First-principles data

formula & space group & system & method & remark & result \\
\hline
InGaAs2 & I-42d & Ga and In on each other's sites, charge: 0 & r²SCAN+rVV10 & - & formation energy of a pair of neighbouring anti-site defects 0.15 eV \\
baddeleyite-type HfO$_{2}$ & - & defect pair of a Sr-on-Hf substitution and a Ti-on-Hf substitution & r²SCAN & the host may rearrange around Sr_Hf–Ti_Hf(0); the host may rearrange around Sr_Hf(0) & complex binding energy (($\mathrm{Sr_{Hf}}$–$\mathrm{Ti_{Hf}}$) (q = 0) formed from $\mathrm{Sr_{Hf}}$ (q = 0) + $\mathrm{Ti_{Hf}}$ (q = 0), > 0 is attractive) 0.77 eV \\